First-principles data

Calculations on Ta3Ga2B2 [Immm] with r²SCAN+SOC (remark: doubtful: the cell and its end members may not have kept one structure) yield an energy relative to the composition-weighted average of Ta₃B₄ and Ta₃Ga₄ in their Immm forms of 204.0 meV atom⁻¹.